DFT (r2SCAN) gives an In atom (bonded to 6 O; 3.68 Å from the defect) at interstitial H (charge -1; as H on metal; nearest metals In at 1.8 Å, In at 2.0 Å, Ga at 2.4 Å, In at 2.9 Å and In at 3.5 Å) in amorphous InGaO_x (In/Ga = 3/1) (remark: not checked against measurements; a learned potential made the glass; usually not the lowest form at this charge; includes a lasting rearrangement of the glass; without the cell's charged background, about 0.2 eV higher per unit of positive charge; with the core hole its sign may differ) an initial-state In 1s core-level binding energy shift relative to the In average in the defect-free film of -0.11 eV and an initial-state In 1s core-level shift (CLS) from the same atom's binding energy in the pristine structure of -0.20 eV. LAK on r2SCAN geometries gives an O atom (bonded to 3 Ga; 2.77 Å from the defect) at an O vacancy holding one H (charge +1; as H on metal; the missing O was bonded to 1 In and 2 Ga; nearest metals Ga at 1.9 Å, In at 2.5 Å, Ga at 2.9 Å, Ga at 2.9 Å and Ga at 3.3 Å) in amorphous InGaZnO_x (In/Ga/Zn molar ratio 1/4/1) (remark: such values missed their lab check; a learned potential made the glass) a ¹⁷O quadrupolar coupling constant C_Q of 5.13 MHz. r2SCAN on PBEsol geometries gives randomly placed Al atoms on Sc sites in ScAl [Pm-3m] (6.1 per 100 lattice sites, or 12% of the Sc sites) (remark: many defects may have changed form on relaxing; a cell changed shape, which a film might not allow) an approx. Sc share of PDOS(EF) of 90 % and an approx. Al share of PDOS(EF) of 10 %. optB88-vdW//r2SCAN+rVV10 predicts that the reaction [C4H9S]* + W(CO)6 → [C4H9S]W(CO)5* + CO at a full inhibitor layer of butanethiol (bound by BuSH → C4H9S* + ½ H2; 5.6 per nm²), less one molecule per cell, on bare TiN(100) (1.78 nm² cell) (remark: not checked against measurements; a higher saddle may lie on the way; a structure isn't fully relaxed; an unconfirmed saddle; the reference layer relaxed to a lower form) has an ETS − EIS, with the adsorbed state as initial state (IS) of 3.07 eV. rev-vdW-DF2 gives the reaction of Al(CH3CH(CH2)CH3)3F* with TiF3* to form Al(CH3CH(CH2)CH3)2F* and Ti(CH3CH(CH2)CH3)F3* on aluminum-terminated Al3Ti(110) (remark: this method missed its lab check; the barrier may be too low, as DFT didn't follow the whole path) a transition-state energy relative to the separately adsorbed reactants of 0.40 eV. DFT (r2SCAN) gives F hopping between interstitial positions in wolfram [Pm-3n] (rate-limiting transition state for 3D diffusion, F adjacent to 5 W) a ħω of F (softer of two modes perpendicular to the path, fixed host) of 64 meV and a vibrational quantum of F for the higher of two modes orthogonal to the reaction coordinate (rigid host) of 75 meV. HSE06 + a hydrogenic model with r2SCAN's band mass gives a Li interstitial in 2H-tungsten(IV) selenide [P63/mmc] (remark: a lower state may be missing; this method missed its lab check) a (+/0) thermodynamic transition level above the valence band edge of 1.46 eV and a (+/0) thermodynamic transition level below the conduction band edge of 0.06 eV. ωB97M-V/SMD//B3LYP-D4 gives the third transition state in the aqueous cleavage of the Si-O bond of Si(OPO(OH)2)(OSiH3)2-OSiH3 (a cluster model of SiO2) by water (helped by H3PO4) (3 further explicit waters, etchant at 1 mol/L, associative path; at this point: Si-O breaks) a Wiberg bond index of the Si–O bond to the leaving group of 0.21, an IAO charge on the central Si atom of 1.90 e and an IAO partial charge of the leaving oxygen atom of -0.86 e. PBE0-D3(BJ)/SMD//B3LYP-D4 gives Ge-Sn bond oxidation in an aqueous medium with HO2⁻ as the oxidant (GeSn represented by a GeH3-SnH3 cluster) (oxidation in a single elementary step, 1 molar etchant, 3 more waters included explicitly) (remark: this method missed its lab check) a Gibbs energy of activation at 25 °C taken as the largest increase from the reactants or any preceding minimum of 96.7 kJ/mol and a log10 of the reaction rate per bond in 1/s from the Eyring equation at 25 °C with 1 M etchant of -4.1. transition-state theory on rev-vdW-DF2//r2SCAN+rVV10 gives the reaction N-H* + MoO2Cl2 → N-MoO2Cl* + HCl at a full inhibitor layer of hexafluoroacetylacetone (enol) (bound by Hhfac + NH2* → C5HO2F6* + NH3; 1.7 per nm²), less one molecule per cell, on a-Si3N4 with an areal density of 4.3 per nm² for NH2 and 4.3 per nm² for NH (1.16 nm² supercell, gas pressure 10 Pa) (remark: not checked against measurements; from a constrained structure, not a true saddle; its edge-sharing tetrahedra may be unusually reactive; one patch of a glass that a learned potential made; the slab has a lower form; with estimated vibrations) an Arrhenius Ea of the reaction from the adsorbed state at 400 °C of 1.05 eV, a log10 of the forward rate constant from the adsorbed state (s⁻¹) at 400 °C of 5.4 and a log10 of the reactive sticking probability at 400 °C of -5.6. DFT (r2SCAN) gives Ir at the Si position in low quartz (silicon(IV) oxide) a shortest Ir–O bond length, q = +2 of 1.81 Å, an Ir off-site displacement, q = +2 of 0.06 Å, a shortest Ir–O bond length, q = +1 of 1.81 Å, an Ir off-site displacement, q = +1 of 0.21 Å, a shortest Ir–O bond length, q = 0 of 1.91 Å and an Ir off-site displacement, q = 0 of 0.01 Å. r2SCAN-D4//PBE0-D3(BJ) gives the gas-phase reaction NbOCl3 → NbCl3 + O (remark: not checked against measurements) a reaction enthalpy at 298 K of 747.9 kJ/mol.